{"compound": "BaNaP₃O₉", "space_group": "P2₁2₁2₁", "system": "for T = 300 K", "method": "r2SCAN", "frequency at 90% cumulative lattice thermal conductivity for 100 nm grains [cm-1]": 120}
{"compound": "Cu2HgSiTe3S", "space_group": "Cm", "system": "Te vacancy, site 2a at 0.64 0 0.19", "method": "HSE06", "acceptor ionization energy (0/−) [eV]": 0.54, "charge-state transition level (0/−) under the CBM [eV]": 0.24}
{"compound": "Au₃Sr₃Si", "space_group": "C2/m", "method": "r2SCAN", "Si-site field-gradient asymmetry parameter": 0.88}
{"compound": "2L-CoPS₃", "method": "r2SCAN+rVV10", "out-of-plane interlayer stiffness [GPa/nm]": 59.0, "shear stiffness per unit area [GPa/nm]": 13.5, "vertical separation Δz from the lower layer's top atom to the upper layer's bottom atom [Å]": 3.271}
{"compound": "ZnPtCe", "space_group": "Pnma", "method": "r2SCAN", "electric field gradient Vzz at Pt [×10²¹ V/m²]": 33.5, "Pt-site field-gradient asymmetry parameter": 0.47}
{"compound": "Ga₃Ir₂La", "space_group": "Cmcm", "system": "Mössbauer signal from 193Ir nuclei", "method": "r2SCAN", "ΔEQ(Ir) [mm/s]": -2.60, "electric field gradient Vzz at Ir [×10²¹ V/m²]": -16.1, "Ir-site field-gradient asymmetry parameter": 0.53}
{"compound": "Ag6Au2Ga", "space_group": "C2/m", "system": "197Au Mössbauer spectrum", "method": "r2SCAN", "ΔEQ(Au) [mm/s]": -0.30, "electric field gradient Vzz at Au [×10²¹ V/m²]": -2.81, "Au-site field-gradient asymmetry parameter": 0.12}
{"compound": "C₁₀H₉BrN₂O₃", "space_group": "P1̄", "method": "r2SCAN+rVV10 shifted to the HSE06 gap", "Abbe number Vd": 5.4}
{"compound": "RbZnVCl6", "space_group": "C2", "method": "r2SCAN+U+rVV10 shifted to the HSE06 gap", "direct-transition absorption onset at α = 10 × 10⁴ cm⁻¹ [eV]": 5.47}
{"compound": "La2MnPt9", "space_group": "P4/mmm", "method": "r2SCAN", "magnitude of the Mn quadrupole coupling constant [MHz]": 2.72, "highest-frequency Mn NQR line [MHz]": 0.803}
{"compound": "Ag₂La₄N", "space_group": "C2/m", "method": "r2SCAN", "Ag-site field-gradient asymmetry parameter": 0.03, "electric field gradient Vzz at N [×10²¹ V/m²]": -0.91, "N-site field-gradient asymmetry parameter": 0.17, "magnitude of the N quadrupole coupling constant [MHz]": 0.449, "highest-frequency N NQR line [MHz]": 0.357}
{"compound": "Mg5AgAu2", "space_group": "Pbam", "system": "197Au Mössbauer spectrum", "method": "r2SCAN", "ΔEQ(Au) [mm/s]": -0.51, "electric field gradient Vzz at Au [×10²¹ V/m²]": -4.44, "Au-site field-gradient asymmetry parameter": 0.69}
{"compound": "Ag₄SeF₂", "space_group": "Fdd2", "method": "GW (G0W0@HSE06)", "calculated energy band gap [eV]": 0.87}
{"compound": "HfSiO glass (atomic ratio Hf:Si:O = 16.7:16.7:66.7)", "system": "Ni-for-Si substitution, avg. over sites", "method": "HSE06", "remark": "this method missed its lab check; a learned potential made the glass", "vertical defect level above Ev, charge state -2 to -1 [eV]": 1.39, "vertical transition level (-2 → -1), depth below the conduction band minimum [eV]": 4.55, "vertical defect level above Ev, charge state -3 to -2 [eV]": 3.74, "vertical transition level (-3 → -2), depth below the conduction band minimum [eV]": 2.20}
{"compound": "rhombohedral LAO", "system": "Ca–Sr defect pair (Ca_La–Sr_La)", "method": "HSE06", "remark": "shallow levels aren't counted", "lowest stable q [e]": -2}
{"compound": "CuIrY₂C", "space_group": "P4/mmm", "method": "r2SCAN", "electric field gradient Vzz at Ir [×10²¹ V/m²]": -66.7, "Ir-site field-gradient asymmetry parameter": 0.00, "magnitude of the Ir quadrupole coupling constant [MHz]": 1315, "highest-frequency Ir NQR line [MHz]": 658}
{"compound": "Hg₄BaF₁₂", "space_group": "Im3̄m", "method": "r2SCAN", "electric field gradient Vzz at Hg [×10²¹ V/m²]": -8.89, "Hg-site field-gradient asymmetry parameter": 0.00, "magnitude of the Hg quadrupole coupling constant [MHz]": 83.2, "highest-frequency Hg NQR line [MHz]": 41.6}
{"compound": "AgAlTeSe", "space_group": "I212121", "method": "r2SCAN+rVV10", "per-axis rms displacement of Ag atoms from equilibrium at 298 K [Å]": 0.186, "per-axis rms displacement of Al atoms from equilibrium at 298 K [Å]": 0.117, "per-axis rms displacement of Te atoms from equilibrium at 298 K [Å]": 0.126, "per-axis rms displacement of Se atoms from equilibrium at 298 K [Å]": 0.128}
{"compound": "Ga₇AuCa₂", "space_group": "P4̄m2", "method": "r2SCAN", "electric field gradient Vzz at Au [×10²¹ V/m²]": -14.5, "Au-site field-gradient asymmetry parameter": 0.00}
{"compound": "film of Sb(0001) on B-terminated ReB₂(0001)", "method": "r2SCAN+rVV10", "separation between the metal and substrate slabs [Å]": 2.88}
{"compound": "NiCo₂Ge₂", "space_group": "Pmma", "method": "r2SCAN + SOC", "MAE/V [MJ/m³]": 0.21, "magnetic anisotropy ΔE [meV per magnetic atom]": 0.081}
{"compound": "GeTa₂O₆", "space_group": "Cc", "method": "r2SCAN", "h⁺ polaron eff. mass [mₑ]": 7.5}
{"compound": "Al₂BaGeS₆", "space_group": "P1", "method": "r2SCAN", "rms displacement u_rms of Ba along [100] at T = 298 K [Å]": 0.150, "√⟨u_b²⟩ of Ba at 298 K [Å]": 0.157, "root mean square atomic displacement (Ba, ∥ c, 298 K) [Å]": 0.147, "rms displacement u_rms of Al along [100] at T = 298 K [Å]": 0.104, "√⟨u_b²⟩ of Al at 298 K [Å]": 0.099, "root mean square atomic displacement (Al, ∥ c, 298 K) [Å]": 0.098}
{"compound": "GdMg2", "space_group": "Fd-3m", "system": "neutral Gd vacancy, Gd-rich", "method": "r2SCAN", "remark": "ends as Mg on Gd's site beside a vacancy of Mg", "total magnetic moment change ΔM [μB]": 9.3}